When potassium sulfide (KS3) in C2 is calculated with PBEsol, the me* is 1.40 m_0.